DFT results

Calculations on SnBi2As3 [I4/mmm] with r2SCAN+rVV10 yield an interband contribution to ε2 at 0.5 eV of 238, an interband contribution to ε2 at 0.75 eV of 173, an interband contribution to ε2 at 1 eV of 123, an interband contribution to ε2 at 1.25 eV of 94, an interband contribution to ε2 at 1.5 eV of 62 and an interband contribution to ε2 at 2 eV of 22.

With DFT (r2SCAN), we obtain for MgPtAl [P-62m] an interband contribution to ε2 at 0.5 eV of 102, an interband contribution to ε2 at 0.75 eV of 72, an interband contribution to ε2 at 1 eV of 39, an interband contribution to ε2 at 1.25 eV of 40, an interband contribution to ε2 at 1.5 eV of 30 and an interband contribution to ε2 at 2 eV of 21.

With DFT (r2SCAN), we obtain for HfIrCuIn [F-43m] an interband contribution to ε2 at 3 eV of 19 and an interband contribution to ε2 at 5 eV of 17.

Calculations on Pa4OsRh3 [Pmm2] with DFT (r2SCAN) yield an interband contribution to ε2 at 3 eV of 24 and an interband contribution to ε2 at 5 eV of 13.

With r2SCAN+rVV10, we obtain for ZnScTe [R-3m] an interband contribution to ε2 at 0.5 eV of 0.82, an interband contribution to ε2 at 0.75 eV of 2.4, an interband contribution to ε2 at 1 eV of 6.6, an interband contribution to ε2 at 1.25 eV of 12, an interband contribution to ε2 at 1.5 eV of 8.8 and an interband contribution to ε2 at 2 eV of 8.1.

Calculations on NbWMoCr [F-43m] with DFT (r2SCAN) yield an interband contribution to ε2 at 0.5 eV of 58, an interband contribution to ε2 at 0.75 eV of 38, an interband contribution to ε2 at 1 eV of 39, an interband contribution to ε2 at 1.25 eV of 42, an interband contribution to ε2 at 1.5 eV of 30 and an interband contribution to ε2 at 2 eV of 25.

Calculations on YPd7Bi2 [I4/mmm] with DFT (r2SCAN) yield an interband contribution to ε2 at 0.5 eV of 48, an interband contribution to ε2 at 0.75 eV of 63, an interband contribution to ε2 at 1 eV of 28, an interband contribution to ε2 at 1.25 eV of 25, an interband contribution to ε2 at 1.5 eV of 25 and an interband contribution to ε2 at 2 eV of 25.

With DFT (r2SCAN), we obtain for LaMgAg2In2 [P-3m1] an interband contribution to ε2 at 0.5 eV of 59, an interband contribution to ε2 at 0.75 eV of 49, an interband contribution to ε2 at 1 eV of 25, an interband contribution to ε2 at 1.25 eV of 19, an interband contribution to ε2 at 1.5 eV of 14 and an interband contribution to ε2 at 2 eV of 15.

Calculations on Gd2MgTl [Fm-3m] with DFT (r2SCAN) yield an interband contribution to ε2 at 0.5 eV of 38, an interband contribution to ε2 at 0.75 eV of 36, an interband contribution to ε2 at 1 eV of 39, an interband contribution to ε2 at 1.25 eV of 30, an interband contribution to ε2 at 1.5 eV of 24 and an interband contribution to ε2 at 2 eV of 23.

With DFT (r2SCAN), we obtain for Sr4CaMg2 [R-3m] an interband contribution to ε2 at 3 eV of 3.4 and an interband contribution to ε2 at 5 eV of 2.1.

With DFT (r2SCAN), we obtain for Mg2AgGa [P4/mmm] an interband contribution to ε2 at 3 eV of 11 and an interband contribution to ε2 at 5 eV of 2.1.

Calculations on Ba2Pd4Ga3Si [P-4m2] with DFT (r2SCAN) yield an interband contribution to ε2 at 3 eV of 5.6 and an interband contribution to ε2 at 5 eV of 5.7.